Computed values

## HfY$_2$CaSe$_6$ [C2/m]
r2SCAN+rVV10 results
E$_{hull}$ (compound itself excluded from the hull): 37 meV/atom

## Ga$_{18}$GdB$_5$N$_{24}$ [P1]
r2SCAN meta-GGA results
E$_{hull}$ (compound itself excluded from the hull): 218 meV/atom
atomization energy per atom: 4.82 eV per atom

## TiTa2Au2C2 [R-3m]
r2SCAN meta-GGA results
remark: with spin-orbit coupling
E$_{hull}$ (compound itself excluded from the hull): 37 meV/atom

## Al$_2$Na$_2$Si$_2$Te$_2$Se$_5$S [P1]
r2SCAN+rVV10 results
E$_{hull}$ (compound itself excluded from the hull): 22 meV/atom

## CaTa2O4 [P-6m2]
r2SCAN meta-GGA results
remark: with spin-orbit coupling
E$_{hull}$ (compound itself excluded from the hull): 84 meV/atom

## GeW$_2$TeSe$_4$ [P3]
r2SCAN meta-GGA results
remark: with spin-orbit coupling
E$_{hull}$ (compound itself excluded from the hull): 31 meV/atom

## Sn$_7$Ti$_3$ScSbO$_{16}$ [P2/m]
r2SCAN meta-GGA results
remark: with spin-orbit coupling
E$_{hull}$ (compound itself excluded from the hull): 53 meV/atom

## Al$_2$Si$_2$O$_7$ [P$\bar{3}$1m]
r2SCAN meta-GGA results
E$_{hull}$ (compound itself excluded from the hull): 24 meV/atom